Calculated properties

[PBE+D3] In4TeSeS2 (#156), Se-site P, 1 in every 4, with -1.5% equibiaxial strain parallel to (0001) in the ordered crystal's frame (remark: doubtful: the moment doesn't fit the electron count, so bands are partly filled on this k-mesh): cell spin magnetic moment = 0.745 Bohr magnetons, largest local magnetic moment (spin contribution) = 0.128 Bohr magnetons